Within r²SCAN+rVV10, Sr$_8$Bi$_4$OF$_2$ [I4/mmm] is found to have an effective mass of holes in the a–b plane of 0.29 m_e and an effective mass of holes in the c direction of 8.8 m_e.

Nb$_3$VGa$_2$C$_2$ [P3m1] was studied in r2SCAN, where its principal EFG component V$_{zz}$ at the V site equals 0.28 ×10²¹ V/m², its asymmetry parameter of the electric field gradient at V equals 0.19, its absolute value of eQV_zz/h at the vanadium nucleus equals 0.358 MHz and its max. NQR freq. (V) equals 0.076 MHz.

Within r2SCAN, MnPt$_3$ [Cmmm] is found to have an incompressibility of 226 GPa.

Ba$_3$Y$_2$WO$_9$ [Immm] was studied in r2SCAN, where its shortest W–O distance equals 1.93 angstrom, its shortest Y–O distance equals 2.11 angstrom and its shortest Ba–O distance equals 2.86 angstrom.

Within r2SCAN, Hf$_2$ZrIrN [Cmcm] is found to have a N_5d(E$_F$) of Hf in states/(eV·Hf atom) of 0.44, a N_4d(E$_F$) of Zr in states/(eV·Zr atom) of 0.43, a N_5d(E$_F$) of Ir in states/(eV·Ir atom) of 0.48 and a N_2p(E$_F$) of N in states/(eV·N atom) of 0.046.

Within r2SCAN, FeAsS (iron sulfarsenide) [Pmn2$_1$] is found to have a g(E$_F$) of 0.086 per eV per atom.

AgGa5Al4 [C2/m] was studied in r2SCAN, where its g(E$_F$) equals 0.33 per eV per atom.

Fr$_6$SnCl$_8$ [R-3] was studied in r²SCAN+rVV10, where its pressure derivative of the band gap equals -9.0 meV/GPa, its theoretical bandgap volume deformation potential α$_V$ equals 0.15 eV, its theoretical direct-gap volume deformation potential a$_V$ equals 0.17 eV and its hydrostatic bulk modulus equals 17.0 GPa.

Within r2SCAN, TiCoCuGa [F-43m] is found to have a shortest Co–Ga distance of 2.56 angstrom, a shortest Cu–Ga distance of 2.56 angstrom and a shortest Ti–Co distance of 2.56 angstrom.

Cs2RuO2F4 [C2/m] was studied in r2SCAN, where its electron band mass equals 7.80 m_e.

Within r2SCAN, PrZn2 [Imma] is found to have a ΔH$_f$ of -0.40 eV atom⁻¹.

C$_3$N$_3$Cl$_3$ (2,4,6-trichloro-1,3,5-triazine) [C2/c] was studied in r²SCAN+rVV10, where its ΔH$_f$ equals -0.05 eV atom⁻¹.

LiPb$_2$Br$_4$Cl [C2/m] was studied in r²SCAN shifted to the HSE06 gap with spin–orbit coupling, where its refractive index for 589 nm light polarised at an angle of 18° to the a-axis equals 2.44, its n at 589 nm along the indicatrix axis 42° from the crystallographic c axis equals 2.46 and its refractive index at 589 nm for light polarized along b equals 2.51.

CaAuIn6 [P4/mmm] was studied in r2SCAN, where its hyperbolic spectral bandwidth Δ(ħω) equals 0.00 eV and its absorptive part ε$_2$ of the interband dielectric function averaged from 800 to 2500 nm equals 40.

Within r2SCAN, Dy2Fe17C3 [R-3m] (remark: 4f moments left out) is found to have a logarithmic volume derivative of the magnetic moment of 0.70 and a hydrostatic bulk modulus of 154 GPa.

Within r2SCAN, K2Cd(N3)4 [C2/m] is found to have a theoretical bandgap of 3.31 eV.

LaCu2Sn2 [P4/nmm] was studied in r2SCAN, where its bulk resistivity times mean free path along the axis where the product is largest equals 26.8 ×10⁻¹⁶ Ω m².

CaV$_2$O$_6$ (calcium metavanadate) [C2/c] was studied in r2SCAN, where its electron density-of-states effective mass equals 5.7 m_e, its CB effective density of states at 300 K equals 3.4e+20 cm⁻³, its energy offset of the second conduction band from the first equals 0.00 eV, its valence-band hole effective mass equals 6.8 m_e, its valence band DOS mass equals 11 m_e and its valence band effective density of states N$_v$ at 300 K equals 8.7e+20 cm⁻³.

La2YRhPd2Sn3 [Amm2] was studied in r2SCAN, where its theoretical bandgap equals 0.00 eV.

C$_{15}$H$_6$F$_4$Hg$_2$N$_2$O [P2$_1$] was studied in r²SCAN+rVV10, where its shortest C–H distance equals 1.08 angstrom, its shortest C–N distance equals 1.16 angstrom, its shortest C–O distance equals 1.22 angstrom, its shortest C–F distance equals 1.33 angstrom, its distance between nearest carbon atoms equals 1.38 angstrom and its shortest Hg–C distance equals 2.05 angstrom.

Within r²SCAN shifted to the HSE06 gap, Ba$_3$Sr$_3$PuO$_8$ [R-3m] is found to have a refractive index at 589 nm (E ⊥ c) of 1.84 and a refractive index along the c axis at 589 nm of 1.89.

Within r²SCAN+rVV10, K2BaI4 [C2/m] is found to have an electron effective mass along b of 0.38 m_e, a m$_e$* at 3° from a of 0.96 m_e and an effective electron mass at 3° to the ab-plane normal of 6.3 m_e.

Within r2SCAN, Ni3AuGe6 [R-3m] is found to have a reflection dip wavelength λ$_{dip}$ of 580 nm and a reflectance at the dip of 58 %.

Within r2SCAN, TiCu$_2$P$_2$ [P-3m1] is found to have an absolute value of eQV_zz/h at the copper nucleus of 2.14 MHz, a max. NQR freq. (Cu) of 1.07 MHz, a principal EFG component V$_{zz}$ at the P site of 1.08 ×10²¹ V/m² and an asymmetry parameter of the electric field gradient at P of 0.00.

Zr$_5$Rh$_4$Pd [P4/mmm] was studied in r2SCAN, where its theoretical bandgap equals 0.00 eV.

Tl8Pb [I4/mmm] was studied in r2SCAN, where its CIE 1976 lightness equals 88, its colour parameter a* equals 1, its b* equals -3 and its C* value in CIELAB color space equals 3.

Within r2SCAN, LaPtAuGa$_2$ [P4/nmm] is found to have a bare Drude plasma energy of 4.47 eV, a smallest principal Drude plasma energy ħω_p of 2.16 eV, a lowest plasmon energy of 13.14 eV, a plasmonic figure of merit −ε′/ε″ at 633 nm of 0.29, a solar absorptivity of the opaque material of 37 % and a visible light transmittance of a 10 nm film of 32 %.

Within r²SCAN+U, VWO$_4$ [Pna2$_1$] is found to have a principal EFG component V$_{zz}$ at the V site of -6.04 ×10²¹ V/m², an asymmetry parameter of the electric field gradient at V of 0.48, an absolute value of eQV_zz/h at the vanadium nucleus of 7.59 MHz, a max. NQR freq. (V) of 1.59 MHz, a principal EFG component V$_{zz}$ at the W site of -10.6 ×10²¹ V/m² and an asymmetry parameter of the electric field gradient at W of 0.87.

Within r2SCAN, LiGaMo$_2$O$_8$ [P-1] is found to have a m* of holes at 10° from the normal to (001) of 13 m_e, an effective mass of holes at an angle of 15° to [110] of 21 m_e and an effective mass of holes at an angle of 16° to [1−10] of 37 m_e.

Zr$_2$Pt$_3$Zn [P4mm] was studied in r2SCAN, where its principal EFG component V$_{zz}$ at the Zn site equals -1.71 ×10²¹ V/m², its asymmetry parameter of the electric field gradient at Zn equals 0.00, its absolute value of eQV_zz/h at the zinc nucleus equals 5.05 MHz and its max. NQR freq. (Zn) equals 1.51 MHz.

La2MgIr3Sn4 [P-4m2] was studied in r2SCAN, where its bare Drude plasma energy equals 3.73 eV, its smallest principal Drude plasma energy ħω_p equals 1.96 eV, its lowest plasmon energy equals 14.11 eV, its solar absorptivity of the opaque material equals 45 %, its visible light transmittance of a 10 nm film equals 36 % and its hyperbolic spectral bandwidth Δ(ħω) equals 0.00 eV.

Within r2SCAN, LaMgZn [Pmma] is found to have a hyperbolic spectral bandwidth Δ(ħω) of 0.00 eV and an absorptive part ε$_2$ of the interband dielectric function averaged from 800 to 2500 nm of 45.